Simulation summary

compound	case	theory	remark	result
bilayer of α-In2Se3-type Ga2Se3 (fourfold side down) in AbBcA CaAbC stacking	stacking written from the bottom layer up, anion sites capitalized	r²SCAN+rVV10	-	vertical separation between the closest atomic planes of neighboring layers 3.291 Å; layer-breathing mode (LBM) frequency for rigid layers 22.7 cm^-1
untwisted double-layer WS2 with staggered AbA BcB stacking order	vertical pressure Pz = 8 GPa, site labels in bottom-up order, uppercase anions	r²SCAN+rVV10	not checked against measurements	vertical separation between the closest atomic planes of neighboring layers 2.625 Å; electrostatic potential step Δφ across the slab (vacuum above minus below) -141.9 mV; in-plane rigid-layer mode frequency 32.3 cm^-1; layer-breathing mode (LBM) frequency for rigid layers 57.8 cm^-1; valence band splitting at the K point (top two bands) 169 meV; ⟨φ⟩_top − ⟨φ⟩_bottom (layer averages of the electrostatic potential at the atoms) -140.7 mV
2L α-In2Se3 (AcBbA/BcCaB, tetrahedral sides inward)	vertical pressure Pz = 0.5 GPa, site labels in bottom-up order, uppercase anions	r²SCAN+rVV10	not checked against measurements; a layer's own planes slip at some shifts, so it may keep its form only by symmetry	vertical separation between the closest atomic planes of neighboring layers 3.035 Å; electrostatic potential step Δφ across the slab (vacuum above minus below) -1.2 mV; in-plane rigid-layer mode frequency 13.4 cm^-1; layer-breathing mode (LBM) frequency for rigid layers 24.0 cm^-1; ⟨φ⟩_top − ⟨φ⟩_bottom (layer averages of the electrostatic potential at the atoms) -2.5 mV; net electron gain of the top layer from the bottom layer 0.44 ×10¹² cm⁻²
AbC AcB-stacked antiparallel bilayer SnSe2	-2% in-plane biaxial strain, sites labeled bottom to top, uppercase for anions and lowercase for cations	optB86b-vdW	not checked against measurements; sensitive to the choice of valence shells	vertical separation between the closest atomic planes of neighboring layers 2.980 Å
HfSe2 (top)/ZrSe2 (bottom) bilayer with antiparallel alignment and AbC AcB stacking	stacking listed bottom to top, anions in uppercase, layers strained to a common in-plane lattice constant	LDA	not checked against measurements	vertical separation between the closest atomic planes of neighboring layers 2.942 Å; electrostatic potential step Δφ across the slab (vacuum above minus below) 158.7 mV; in-plane rigid-layer mode frequency 13.1 cm^-1; layer-breathing mode (LBM) frequency for rigid layers 32.1 cm^-1
AbbA BccB stacking configuration of a parallel InSe bilayer	+1% in-plane biaxial strain, sites labeled bottom to top, uppercase for anions and lowercase for cations	r²SCAN+rVV10	not checked against measurements	vertical separation between the closest atomic planes of neighboring layers 3.104 Å; electrostatic potential step Δφ across the slab (vacuum above minus below) 3.5 mV; in-plane rigid-layer mode frequency 13.1 cm^-1; layer-breathing mode (LBM) frequency for rigid layers 22.9 cm^-1; ⟨φ⟩_top − ⟨φ⟩_bottom (layer averages of the electrostatic potential at the atoms) 2.7 mV; net electron gain of the top layer from the bottom layer 0.26 ×10¹² cm⁻²
a bilayer of α-In2Se3-type Ga2S3 (fourfold side down) in AbBcA BcCaB stacking	sites lettered from the bottom, anions in capitals	r²SCAN+rVV10	-	vertical separation between the closest atomic planes of neighboring layers 3.155 Å; in-plane rigid-layer mode frequency 15.9 cm^-1; layer-breathing mode (LBM) frequency for rigid layers 27.6 cm^-1
AbC AcB-stacked antiparallel bilayer HfS2	-2% in-plane biaxial strain, sites labeled bottom to top, uppercase for anions and lowercase for cations	rev-vdW-DF2	not checked against measurements; sensitive to the choice of valence shells	vertical separation between the closest atomic planes of neighboring layers 3.008 Å
untwisted double-layer MoS2 with staggered AbA BcB stacking order	-2% in-plane biaxial strain, sites labeled bottom to top, uppercase for anions and lowercase for cations	optB86b-vdW	not checked against measurements; sensitive to the choice of valence shells	vertical separation between the closest atomic planes of neighboring layers 3.074 Å
an antiparallel bilayer of GaSe-type AlTe on InSe in AbbA BaaB stacking	sites lettered from the bottom, anions in capitals, strained to a common lattice	rev-vdW-DF2	not checked against measurements; sensitive to the choice of valence shells	vertical separation between the closest atomic planes of neighboring layers 3.281 Å
an antiparallel bilayer of PtSe2 on HfSe2 in AbC AcB stacking	sites lettered from the bottom, anions in capitals, strained to a common lattice	r²SCAN+rVV10	not checked against measurements	vertical separation between the closest atomic planes of neighboring layers 3.116 Å; electrostatic potential step Δφ across the slab (vacuum above minus below) -31.9 mV; in-plane rigid-layer mode frequency 13.9 cm^-1; layer-breathing mode (LBM) frequency for rigid layers 26.5 cm^-1; net electron gain of the top layer from the bottom layer 1.13 ×10¹² cm⁻²
polar Ab Bc configuration of parallel bilayer BN	-4% in-plane biaxial strain, sites labeled bottom to top, uppercase for anions and lowercase for cations	r²SCAN+rVV10	not checked against measurements	vertical separation between the closest atomic planes of neighboring layers 3.280 Å; electrostatic potential step Δφ across the slab (vacuum above minus below) 94.7 mV; in-plane rigid-layer mode frequency 34.5 cm^-1; layer-breathing mode (LBM) frequency for rigid layers 88.5 cm^-1; ⟨φ⟩_top − ⟨φ⟩_bottom (layer averages of the electrostatic potential at the atoms) 93.0 mV; net electron gain of the top layer from the bottom layer -2.51 ×10¹² cm⁻²
AbC AcB-stacked antiparallel bilayer PtS2	vertical pressure Pz = 8 GPa, site labels in bottom-up order, uppercase anions	r²SCAN+rVV10	not checked against measurements	vertical separation between the closest atomic planes of neighboring layers 2.362 Å; electrostatic potential step Δφ across the slab (vacuum above minus below) 192.6 mV; in-plane rigid-layer mode frequency 34.4 cm^-1; layer-breathing mode (LBM) frequency for rigid layers 61.0 cm^-1; ⟨φ⟩_top − ⟨φ⟩_bottom (layer averages of the electrostatic potential at the atoms) 176.8 mV; net electron gain of the top layer from the bottom layer -9.34 ×10¹² cm⁻²
bilayer of α-In2Se3-type In2S3 (fourfold side down) in AbBcA BaAcB stacking	stacking written from the bottom layer up, anion sites capitalized	LDA	not checked against measurements; rough, as the gap is nearly or fully closed; a layer's own planes slip at some shifts, so it may keep its form only by symmetry	vertical separation between the closest atomic planes of neighboring layers 2.802 Å; electrostatic potential step Δφ across the slab (vacuum above minus below) -2725.7 mV; in-plane rigid-layer mode frequency 15.9 cm^-1; layer-breathing mode (LBM) frequency for rigid layers 26.8 cm^-1
a bilayer of WSSe (S-W-Se from the bottom) on MoSSe (S-Mo-Se from the bottom) in AbA BaB stacking	sites lettered from the bottom, anions in capitals, strained to a common lattice	optB86b-vdW	not checked against measurements; sensitive to the choice of valence shells	vertical separation between the closest atomic planes of neighboring layers 3.133 Å
a parallel bilayer of HfS2 on ZrS2 in AbC AbC stacking	sites lettered from the bottom, anions in capitals, strained to a common lattice	optB86b-vdW	not checked against measurements; sensitive to the choice of valence shells	vertical separation between the closest atomic planes of neighboring layers 2.934 Å
untwisted double-layer WSe2 with staggered AbA BcB stacking order	+4% in-plane biaxial strain, sites labeled bottom to top, uppercase for anions and lowercase for cations	r²SCAN+rVV10	not checked against measurements	vertical separation between the closest atomic planes of neighboring layers 3.220 Å; electrostatic potential step Δφ across the slab (vacuum above minus below) -60.8 mV; in-plane rigid-layer mode frequency 14.6 cm^-1; layer-breathing mode (LBM) frequency for rigid layers 25.0 cm^-1; valence band splitting at the K point (top two bands) 68 meV; ⟨φ⟩_top − ⟨φ⟩_bottom (layer averages of the electrostatic potential at the atoms) -60.2 mV
AbC AcB-stacked antiparallel bilayer ZrSe2	vertical pressure Pz = 8 GPa, site labels in bottom-up order, uppercase anions	r²SCAN+rVV10	not checked against measurements	vertical separation between the closest atomic planes of neighboring layers 2.590 Å; electrostatic potential step Δφ across the slab (vacuum above minus below) 58.3 mV; in-plane rigid-layer mode frequency 28.4 cm^-1; layer-breathing mode (LBM) frequency for rigid layers 65.5 cm^-1; ⟨φ⟩_top − ⟨φ⟩_bottom (layer averages of the electrostatic potential at the atoms) 41.3 mV; net electron gain of the top layer from the bottom layer -1.44 ×10¹² cm⁻²
an antiparallel bilayer of MoSe2 in AbA BaB stacking	sites lettered from the bottom, anions in capitals	rev-vdW-DF2	not checked against measurements; sensitive to the choice of valence shells	vertical separation between the closest atomic planes of neighboring layers 3.165 Å
an antiparallel bilayer of SnS2 in AbC AcB stacking	at -4% biaxial strain, sites lettered from the bottom, anions in capitals	rev-vdW-DF2	not checked against measurements; sensitive to the choice of valence shells	vertical separation between the closest atomic planes of neighboring layers 3.017 Å
a parallel bilayer of H-MoTe2 in AbA BcB stacking	under a vertical pressure of 0.5 GPa, sites lettered from the bottom, anions in capitals	rev-vdW-DF2	not checked against measurements; sensitive to the choice of valence shells	vertical separation between the closest atomic planes of neighboring layers 3.361 Å
3R-like WSi2N4 homobilayer with the stacking sequence AbBcBbA BcCaCcB	stacking written from the bottom layer up, anion sites capitalized	rev-vdW-DF2	not checked against measurements; sensitive to the choice of valence shells	vertical separation between the closest atomic planes of neighboring layers 2.999 Å
bilayer van der Waals heterostructure of HfS2 on GaS in the antiparallel AbbA BaC configuration	stacking listed bottom to top, anions in uppercase, layers strained to a common in-plane lattice constant	LDA	not checked against measurements	vertical separation between the closest atomic planes of neighboring layers 3.005 Å; electrostatic potential step Δφ across the slab (vacuum above minus below) -27.1 mV; in-plane rigid-layer mode frequency 12.2 cm^-1; layer-breathing mode (LBM) frequency for rigid layers 31.3 cm^-1
MoSSe/MoSSe bilayer (AbA BcB, bottom layer S-Mo-Se, top layer Se-Mo-S, both read upward)	stacking written from the bottom layer up, anion sites capitalized	rev-vdW-DF2	not checked against measurements; sensitive to the choice of valence shells	vertical separation between the closest atomic planes of neighboring layers 3.212 Å
AbC AbC-stacked parallel PtSe2-on-HfS2 heterobilayer	stacking listed bottom to top, anions in uppercase, layers strained to a common in-plane lattice constant	LDA	not checked against measurements	vertical separation between the closest atomic planes of neighboring layers 2.774 Å; electrostatic potential step Δφ across the slab (vacuum above minus below) -39.9 mV; in-plane rigid-layer mode frequency 19.0 cm^-1; layer-breathing mode (LBM) frequency for rigid layers 30.9 cm^-1